RPBE ΔSCF on r2SCAN+rVV10 geometries gives a surface Ir atom (bonded to 9 Ir, and to C of the adsorbate; 0.2 Å above the adsorbate-free surface's top heavy atom; one of 2 alike) beside reacted Cr(CO)6 (split into C4CrO4 (on Ir) and 2 × CO (on Ir)) on uncovered (111) face of iridium (coverage 0.98 per nm²) (remark: its lab check passed, but had no case like this; other products may be lower) an Ir 4f7/2 BE (vs. EF, one-point calibration to experiment) of 61.06 eV and an EB(Ir 4f7/2) − EB(substrate Ir 4f7/2) of 0.25 eV.